## LiAsF6·3H2O in P63mc
r2SCAN+rVV10 results
rms vibrational amplitude of lithium along a single axis at T = 0 K: 0.091 Å
rms vibrational amplitude of hydrogen along a single axis at T = 0 K: 0.178 Å
rms vibrational amplitude of arsenic along a single axis at T = 0 K: 0.046 Å
rms vibrational amplitude of oxygen along a single axis at T = 0 K: 0.076 Å
rms vibrational amplitude of fluorine along a single axis at T = 0 K: 0.075 Å